Calculated properties

HSEsol gives KAlS$_2$ (space group Pna2$_1$) a V/N of 24.9 A^3/atom.
DFT-r2SCAN gives Na$_3$Cu$_2$SbO$_6$ (space group C2/m) a formation energy per atom of -1.46 eV atom⁻¹.
DFT-r2SCAN predicts that Cu2Co(CN)3 (space group Cmc21) has a V/N of 12.9 A^3/atom.
DFT-r2SCAN gives VFeBe4 (space group P-3m1) a maximum local magnetic moment of 2.35 Bohr magnetons, a μ_0M_s of 0.00 T, a magnitude of the spin polarisation of the Fermi-level density of states of 0.0 % and an energy advantage of parallel spin alignment over the best alternative arrangement of -33 meV per magnetic atom.
DFT-PBE gives Rb$_2$SnI$_6$ (space group Fm-3m) a magnetic moment of 0.00 μB per atom.
DFT-r2SCAN gives MnFeGe$_4$ (space group Cm) a formation energy per atom of 0.23 eV atom⁻¹.
DFT-r2SCAN predicts that La2RhIr (space group Amm2) has a calculated E$_g$ of 0.00 eV.
r2SCAN+U predicts that Ba2FeNbO6 (space group Cmmm) has a calculated density of 6.41 g/cc and a decomposition energy ΔE$_d$ (compound minus competing phases) of 10 meV atom⁻¹.
DFT-r2SCAN predicts that MnGa$_2$ (space group P4/mmm) has a shear modulus G of 45.5 GPa and a Young's modulus of 114 GPa.
DFT-PBE predicts that Li$_3$Al (space group Fm-3m) has a calculated density of 1.18 g/cc, a decomposition energy ΔE$_d$ (compound minus competing phases) of 40 meV atom⁻¹, an E$_{coh}$ of 2.15 eV atom⁻¹ and a DOS at E$_F$ of 0.41 per eV per atom.
DFT-r2SCAN predicts that Na$_3$MnSb$_2$ (space group I-42d) has a calculated density of 3.55 g/cc, a decomposition energy ΔE$_d$ (compound minus competing phases) of 141 meV atom⁻¹, an E$_{coh}$ of 2.31 eV atom⁻¹ and a DOS at E$_F$ of 0.30 per eV per atom.
r2SCAN+U gives La$_2$MnCrO$_6$ (space group P2$_1$/c) a V/N of 12.0 A^3/atom.